Formula  Space group  Method  Result
orthorhombic C2H8Cl2MnN4O2  Iba2  hybrid DFT (HSE06)  calculated Eg 5.66 eV
CsLiIn2Cl8  R-3  hybrid DFT (HSE06)  calculated min. direct gap 5.00 eV; calculated energy gap including spin-orbit interaction 4.96 eV